First-principles data

crystal & case & method & remark & result \\
\hline
hydroxylated α-cristobalite SiO₂(101) (single silanols, 4.9 OH/nm²) & band of the antisymmetric C-H stretch of CH3 bonded to C (4 modes per cell) at the reacting site after the step O-SiMe3* + SiH2(NEt2)2 → O-SiH2(NEt2)* + SiMe3(NEt2) (earlier: SiMe3(NMe2) binds at O-H and loses NMe2 as HNMe2), 1.6 nm² supercell & rev-vdW-DF2 & the product may have lower forms & average bond length for the stretching mode 1.102 angstrom \\
a-InGaZnO₄ (6.9 OH/nm²) & band of the O-H stretch of weakly hydrogen-bonded OH bonded to Ga and W (one mode per cell) at the reacting site after the step O-H* + WF6 → O-WF5* + HF, 1.2 nm² supercell & r2SCAN+rVV10 & one small patch, and a learned potential made the glass; the product may have lower forms & average bond length for the stretching mode 0.971 angstrom; Cartesian interatomic force constant along the bond 45.3 eV/Å²; hydrogen-bonded H···O separation 2.26 angstrom \\
H-terminated Si(100)-(2×1) (one H per dimer atom) & band of the symmetric Si-Cl stretch of Cl bonded to Si (mixed with the Si-Si stretch of Si bonded to three Cl and Si; motion of the slab's own bonds; one mode per cell) at the reacting site after the step Si-H* + SiCl4 → Si-SiCl3* + HCl, 1.2 nm² supercell & rev-vdW-DF2 & the product may have lower forms & average bond length for the stretching mode 2.067 angstrom \\
Ru(0001)-(2×2)-O (hcp hollow, 1/4 ML) & band of the C-C stretch of CH bonded to two C and Pt (mixed with the bend of CH bonded to two C and Pt; C-C stretch of CH3 bonded to C; the 3rd highest in wavenumber of 3 such; one mode per cell) at the reacting site after the step Pt(MeCp)Me3 → Pt(MeCp)Me2* + Me*, 1.0 nm² supercell & rev-vdW-DF2 & the product may have lower forms & average bond length for the stretching mode 1.429 angstrom \\
hydroxylated m-HfO₂(1̄11) (2.3 terminal OH and 2.3 μ-OH per nm²) & band of the antisymmetric Mo-O stretch of O bonded to Hf and Mo (one mode per cell) at the reacting site after the step O-MoO2Cl* + H2O → O-MoO2(OH)* + HCl (earlier: MoO2Cl2 binds at O-H and loses Cl as HCl), 1.3 nm² supercell & r2SCAN+rVV10 & the product may have lower forms & average bond length for the stretching mode 1.789 angstrom; Cartesian interatomic force constant along the bond 28.7 eV/Å² \\
hydroxylated α-Al₂O₃(0001) slab bearing 15.3 bridging OH per square nanometer of surface & band of the symmetric Hf-O stretch of O bonded to two Al and Hf (mixed with the skeletal bend at Al bonded to six O; symmetric Al-O stretch of O bonded to two Al and Hf; one mode per cell) at the reacting site after the step O-H* + (O)2HfCl2* → (O)3HfCl* + HCl (earlier: HfCl4 binds at O-H and loses Cl as HCl, then the grafted group loses Cl as HCl to another O-H), 1.4 nm² supercell & rev-vdW-DF2 & the product may have lower forms & average bond length for the stretching mode 1.918 angstrom \\